PET-MAD-S 1.6+D3(BJ) (machine-learned potential) run on TeCl in C2/m, #12 finished: cell volume per atom = 29 Å3/atom
LDA run on rock-salt SrO in Fm-3m, #225, +1% uniaxial deformation along [110] finished: strain energy per atom = 0.701 meV per atom, σ_uniaxial (tensile > 0) = 1.486 GPa